First-principles data

Compound & Symmetry & Theory & Remark & low-frequency dielectric constant \\
\hline
AlInN2 & No. 160 & DFT-PBEsol & doubtful & 11.2 \\